According to r2SCAN, Zr4InGa [I422] has a mean atomic volume of 21.7 Å³/atom.